Compound, Symmetry, Case, Theory, Remark, Result
orthorhombic TiTaWAl, No. 47, -, LDA, -, theoretical band-gap energy 0.00 eV
Sn2PtSe5S, Cm, -, r²SCAN+rVV10, doubtful, electron effective mass m* 0.49 m0
rhombohedral LiBeP, No. 166, -, GW (G₀W₀@PBEsol), -, theoretical smallest direct gap 3.135 eV
tetragonal Al₄Ge, No. 87, -, LDA, -, ΔEf 0.06 eV per atom
tetragonal Ti₂CuGe, No. 123, "+1% (001) biaxial strain, out-of-plane dimension fixed", HSEsol, "doubtful: differences from other cells or methods may come from unequal k-meshes, smearings or other settings", lowest Γ-point phonon frequency excluding acoustic modes (imaginary reported as negative) 122.2 cm^-1
MgSc3Ir2, P4/mmm, -, HSE06, -, theoretical band-gap energy 0.00 eV
tetragonal Mo₃Cu₂Al, No. 123, -, HSE06, -, D(E) averaged from about 0.2 eV below to about 0.2 eV above EF 0.364 states/eV per atom
MnFe2Ni, I4/mmm, +1% biaxial strain in the (001) plane, MEAM (force field), -, lowest Γ-point phonon frequency excluding acoustic modes (imaginary reported as negative) 170.4 cm^-1
orthorhombic ordered AlAs₀.₂Sb₀.₈, No. 44, under 1 GPa, PET-MAD-S 1.6 (machine-learned potential), -, "average lattice thermal conductivity at 300 K 28.03 W/m·K; κl,avg (300 K, no isotope scattering) 28.50 W/m·K"
La2MnCo3Ge4, C222, -, PBEsol+DMFT, -, largest long-lived d-shell local moment in the paramagnetic state 2.894 Bohr magnetons; largest equal-time local magnetic moment of any d shell 3.221 Bohr magnetons
Mg4ZnSe5, R3m, -, PBEsol, -, Voigt–Reuss–Hill shear modulus 16.57 GPa; isotropic Young's modulus in the Voigt–Reuss–Hill (VRH) scheme 44.79 GPa; stiffness matrix element C11 77.30 GPa; stiffness matrix element C12 38.17 GPa; stiffness matrix element C13 33.86 GPa
trigonal NaAgLiRhH₆, No. 156, -, PBEsol, -, hole eff. mass (directional harmonic avg.) 0.734 m0; Voigt–Reuss–Hill shear modulus 12.78 GPa; isotropic Young's modulus in the Voigt–Reuss–Hill (VRH) scheme 31.17 GPa; maximum phonon frequency at Γ (simulation cell) 1890 cm^-1; VRH Poisson's ratio 0.220